DFT results

crystal  system  theory  remark  initial-state Ga 1s binding-energy shift (relative to its element's mean in the defect-free film) [eV]  initial-state Ga 1s binding-energy shift (relative to the same atom without the defect) [eV]
amorphous Ga-Zn-O with Ga:Zn = 1:1  Ga atom (bonded to 4 O and 1 H; to 5 O without the defect; 2.10 Å from the defect) at an O vacancy holding one H (charge +1; as H on metal; the missing O was bonded to 2 Ga and 2 Zn; nearest metals Ga at 1.8 Å, Ga at 2.1 Å, Zn at 2.4 Å, Zn at 2.4 Å and Zn at 3.5 Å)  DFT (r2SCAN)  not checked against measurements; a learned potential made the glass; without the cell's charged background, about 0.2 eV higher per unit of positive charge; with the core hole its sign may differ  0.78  0.70
amorphous InGaZnO4 (cooled at 3 K/ps)  Ga atom (bonded to 4 O; 3.27 Å from the defect) at interstitial H (charge -1; as H on metal; nearest metals Zn at 1.6 Å, Ga at 1.7 Å, Zn at 3.0 Å, Ga at 3.2 Å and In at 3.3 Å)  DFT (r2SCAN)  not checked against measurements; a learned potential made the glass; usually not the lowest form at this charge; without the cell's charged background, about 0.2 eV higher per unit of positive charge; with the core hole its sign may differ  0.06  0.32
a-InGaZnO (In:Ga:Zn = 3:1:1)  Ga atom (bonded to 4 O; 3.79 Å from the defect) at an O vacancy with one H 2.9 Å away (charge -1; as H on metal; the missing O was bonded to 2 In, 1 Ga and 1 Zn; the metals nearest to the vacant site are Ga at 1.4 Å, In at 2.0 Å, In at 2.2 Å, Zn at 2.4 Å and Ga at 3.2 Å)  DFT (r2SCAN)  not checked against measurements; a learned potential made the glass; the structure isn't a minimum in HSE06; it may ionize in a larger cell; metals trap two of the electrons, and in HSE06 such forms are almost never as stable as charge +1; without the cell's charged background, about 0.2 eV higher per unit of positive charge; with the core hole its sign may differ  -0.28  -0.14
a-InGaZnO (In:Ga:Zn = 1:4:1)  Ga atom (bonded to 4 O; 2.93 Å from the defect) at an O vacancy holding two H (charge +2; as one H on metal and a hydroxyl; the missing O was bonded to 2 Ga and 1 Zn; nearest metals Ga at 1.9 Å, Ga at 2.2 Å, Zn at 2.6 Å, Ga at 3.0 Å and Ga at 3.6 Å)  DFT (r2SCAN)  not checked against measurements; a learned potential made the glass; without the cell's charged background, about 0.2 eV higher per unit of positive charge; with the core hole its sign may differ  -0.04  0.13
amorphous Ga-Zn-O with Ga:Zn = 2:1  Ga atom (bonded to 5 O; 3.61 Å from the defect) at interstitial H (charge -1; as H on metal; nearest metals Ga at 1.7 Å, Ga at 1.8 Å, Zn at 2.7 Å, Zn at 3.0 Å and Ga at 3.1 Å)  DFT (r2SCAN)  not checked against measurements; a learned potential made the glass; usually not the lowest form at this charge; without the cell's charged background, about 0.2 eV higher per unit of positive charge; with the core hole its sign may differ  -0.43  -0.40
amorphous In-Ga oxide (In:Ga = 2:1)  Ga atom (bonded to 4 O; 3.52 Å from the defect) at interstitial H (charge -1; as a hydroxyl; nearest metals Ga at 2.4 Å, In at 2.5 Å, In at 2.7 Å, In at 2.9 Å and In at 3.0 Å)  DFT (r2SCAN)  not checked against measurements; a learned potential made the glass; the structure isn't a minimum in HSE06; it may ionize in a larger cell; metals trap two of the electrons, and in HSE06 such forms are almost never as stable as charge +1; without the cell's charged background, about 0.2 eV higher per unit of positive charge; with the core hole its sign may differ  -0.23  -0.25
amorphous In-Ga oxide (In:Ga = 1:5)  Ga atom (bonded to 6 O; 3.27 Å from the defect) at an O vacancy holding two H (charge 0; as two H on metals; the missing O was bonded to 1 In and 2 Ga; nearest metals Ga at 2.0 Å, In at 2.0 Å, Ga at 2.4 Å, Ga at 3.0 Å and Ga at 3.2 Å)  DFT (r2SCAN)  not checked against measurements; a learned potential made the glass; with the core hole its sign may differ  -0.19  0.08
amorphous Ga-Zn-O with Ga:Zn = 5:1  Ga atom (bonded to 4 O; 2.73 Å from the defect) at interstitial H (charge -1; as a hydroxyl; nearest metals Ga at 2.4 Å, Zn at 2.5 Å, Zn at 2.5 Å, Ga at 2.6 Å and Ga at 2.7 Å)  DFT (r2SCAN)  not checked against measurements; a learned potential made the glass; metals trap two of the electrons; includes a lasting rearrangement of the glass; without the cell's charged background, about 0.2 eV higher per unit of positive charge; with the core hole its sign may differ  0.18  0.11
a-InGaZnO (In:Ga:Zn = 1:1:2)  Ga atom (bonded to 4 O; 3.99 Å from the defect) at an O vacancy holding one H (charge +1; as H on metal; the missing O was bonded to 2 Ga and 1 Zn; nearest metals Ga at 1.7 Å, Zn at 2.1 Å, Ga at 2.4 Å, Zn at 3.5 Å and Zn at 3.6 Å)  DFT (r2SCAN)  not checked against measurements; a learned potential made the glass; without the cell's charged background, about 0.2 eV higher per unit of positive charge; with the core hole its sign may differ  0.12  0.02
amorphous In-Ga-O with In:Ga = 1:2  Ga atom (neighbours O at 1.86, 1.91, 2.10 and 2.22 Å; H at 1.55 Å; nearest metal Ga at 2.90 Å; 1.55 Å from the defect) at an O vacancy holding two H (charge +2; as one H on metal and a hydroxyl; the missing O was bonded to 2 In and 1 Ga; nearest metals Ga at 1.9 Å, In at 2.7 Å, Ga at 3.0 Å, Ga at 3.2 Å and In at 3.4 Å)  DFT (r2SCAN)  not checked against measurements; a learned potential made the glass; without the cell's charged background, about 0.2 eV higher per unit of positive charge; with the core hole its sign may differ  0.31  -0.01
amorphous In-Ga-Zn oxide (In:Ga:Zn = 1:3:6)  Ga atom (bonded to 4 O; 3.25 Å from the defect) at an O vacancy (charge +2; the missing O was bonded to 2 Ga and 2 Zn; nearest metals Zn at 2.1 Å, Ga at 2.5 Å, Zn at 2.5 Å, Ga at 3.3 Å and Ga at 3.3 Å)  DFT (r2SCAN)  not checked against measurements; a learned potential made the glass; includes a lasting rearrangement of the glass; without the cell's charged background, about 0.2 eV higher per unit of positive charge; with the core hole its sign may differ  -0.07  -0.23
non-crystalline Ga₂O₃  Ga atom (bonded to 4 O; 2.52 Å from the defect) at interstitial H (charge +1; as a hydroxyl; nearest metals Ga at 2.3 Å, Ga at 2.3 Å, Ga at 2.5 Å, Ga at 2.5 Å and Ga at 3.1 Å)  DFT (r2SCAN)  not checked against measurements; a learned potential made the glass; without the cell's charged background, about 0.2 eV higher per unit of positive charge; with the core hole its sign may differ  0.13  0.13
a-InGaZnO (In:Ga:Zn = 3:2:1)  Ga atom (bonded to 4 O; 3.84 Å from the defect) at an O vacancy (charge +2; the missing O was bonded to 1 In, 1 Ga and 2 Zn; nearest metals In at 2.2 Å, Zn at 2.3 Å, Ga at 2.5 Å, Zn at 2.6 Å and In at 3.6 Å)  DFT (r2SCAN)  not checked against measurements; a learned potential made the glass; includes a lasting rearrangement of the glass; without the cell's charged background, about 0.2 eV higher per unit of positive charge; with the core hole its sign may differ  -0.14  0.05
amorphous In-Ga-O with In:Ga = 1:1  Ga atom (bonded to 4 O; 2.62 Å from the defect) at an O vacancy with one H 2.1 Å away (charge -1; as H on metal; the missing O was bonded to 2 In and 1 Ga; the metals nearest to the vacant site are Ga at 1.6 Å, In at 2.0 Å, In at 2.2 Å, In at 3.7 Å and Ga at 3.7 Å)  DFT (r2SCAN)  not checked against measurements; a learned potential made the glass; it may ionize in a larger cell; metals trap two of the electrons, and in HSE06 such forms are almost never as stable as charge +1; without the cell's charged background, about 0.2 eV higher per unit of positive charge; with the core hole its sign may differ  0.16  -0.02
a-InGaZnO (In:Ga:Zn = 2:3:1)  Ga atom (bonded to 4 O; 3.90 Å from the defect) at interstitial H (charge +1; as a hydroxyl; nearest metals Ga at 2.4 Å, Ga at 2.5 Å, In at 2.7 Å, Ga at 2.9 Å and Ga at 3.0 Å)  DFT (r2SCAN)  not checked against measurements; a learned potential made the glass; without the cell's charged background, about 0.2 eV higher per unit of positive charge; with the core hole its sign may differ  0.09  0.15
a-InGaZnO (In:Ga:Zn = 2:1:1)  Ga atom (with a share of the trapped electrons; neighbours O at 1.89, 1.94 and 2.01 Å; nearest metal Zn at 2.47 Å; 1.8 Å from the defect) at an O vacancy holding one H (charge -1; as H on metal; the missing O was bonded to 1 In, 1 Ga and 1 Zn; nearest metals Zn at 1.5 Å, Ga at 1.8 Å, In at 2.0 Å, Ga at 2.7 Å and Zn at 3.5 Å)  DFT (r2SCAN)  not checked against measurements; a learned potential made the glass; the structure isn't a minimum in HSE06; it may ionize in a larger cell; metals trap two of the electrons, and in HSE06 such forms are almost never as stable as charge +1; without the cell's charged background, about 0.2 eV higher per unit of positive charge; with the core hole its sign may differ  0.34  0.17